Calculated properties

- clean Mo(110) vs. amorphous SiO2 with 4.1 OH/nm², initial uptake of bis(tert-butylimido)bis(dimethylamido)molybdenum with no inhibitor, at 10 Pa precursor: transition-state theory on r2SCAN+rVV10 (no better than guessing on published processes) (remark: this method missed its lab check on sticking probabilities; first steps on ideal surfaces, not a film's selectivity; one patch of a glass that a learned potential made; the slab has a lower form; this approach missed its lab check on selectivity; uptake on Mo(110) may be too high; uptake on SiO2 may be too high) log10 of the uptake selectivity for Mo(110) over SiO2 (ratio of rates) at 150 °C 0.0, log10 of the uptake selectivity for Mo(110) over SiO2 (ratio of rates) at 250 °C 0.0, log10 of the uptake selectivity for Mo(110) over SiO2 (ratio of rates) at 350 °C 0.0